Simulation summary

Compound & System & Functional & Remark & Result \\
\hline
amorphous Al2O3 with 7.2×10¹⁴ OH/cm² & reaction [C4H10O3P]* + Ru(tmm)(CO)3 → [C4H10O3P]Ru(tmm)(CO)2* + CO (Ru(tmm)(CO)3 = tricarbonyl(trimethylenemethane)ruthenium) at a full inhibitor layer of butylphosphonic acid (bound by BuPO3H2 + OH* → PC4H10O3* + H2O; 5.4 per nm²), less one molecule per cell,, 1.11 nm² cell & r2SCAN+rVV10 & one patch of a glass that a learned potential made; the reference layer relaxed to a lower form; the slab has a lower form & QTAIM charge of the reacting O atom at the transition state -1.41 e; QTAIM charge of the reacting Ru atom at the transition state 0.84 e; QTAIM charge of the reacting C atom at the transition state 1.14 e \\
SiO2(101) surface (α-cristobalite) bearing 4.9 OH/nm² as single silanols & reaction O-SiH2(NEt2)* → O-SiH2(NHEt)* + CH2=CH2 (alkene elimination; following O-H* + SiH2(NEt2)2 → O-SiH2(NEt2)* + HNEt2; the grafted Si is bonded to one O of the surface), 1.63 nm² cell & r2SCAN+rVV10 & - & qB(reacting O, TS) -1.51 e; qB(reacting N, TS) -1.39 e \\
amorphous HfO2 with 6.7 OH per nm² & reaction O-H* + HfCp(NMe2)3 → O-Hf(C5H5)(NMe2)2* + HNMe2 (HfCp(NMe2)3 = (cyclopentadienyl)tris(dimethylamido)hafnium) at a full inhibitor layer of methanethiol (bound by MeSH + OH* → CH3S* + H2O; 3.3 per nm²), less one molecule per cell,, 1.19 nm² cell & r2SCAN+rVV10 & one patch of a glass that a learned potential made & QTAIM charge of the reacting O atom at the transition state -1.32 e; QTAIM charge of the reacting H atom at the transition state 0.43 e; QTAIM charge of the reacting Hf atom at the transition state 2.36 e; QTAIM charge of the reacting N atom at the transition state -1.16 e \\
amorphous TiO2 with 4.1×10¹⁴ OH/cm² & reaction O-H* + RuCpEt(CO)2 → O-RuEt(CO)2* + CpH (RuCpEt(CO)2 = dicarbonyl(cyclopentadienyl)(ethyl)ruthenium), 1.46 nm² cell & r2SCAN+rVV10 & one patch of a glass that a learned potential made & QTAIM charge of the reacting O atom at the transition state -1.10 e; QTAIM charge of the reacting H atom at the transition state 0.40 e; QTAIM charge of the reacting Ru atom at the transition state 0.98 e \\